{"formula": "clean Si(001)-2×1, strained by −1.5% in its plane", "case": "reaction SiHCl3(g) → SiHCl2* + Cl* (dissociative adsorption; the two halves go to the two atoms of one dimer) at whichever two nearby dimer atoms give the lowest path (bare Si and bare Si), 2.29 nm² cell", "xc": "r2SCAN+rVV10", "remark": "this method missed its lab check on barriers", "activation energy from the adsorbed state [eV]": 0.16, "transition state energy with respect to the isolated reactants [eV]": -0.24, "reverse barrier [eV]": 2.18, "maximum uphill energy along the reaction pathway, from any state to any later one [eV]": 0.16}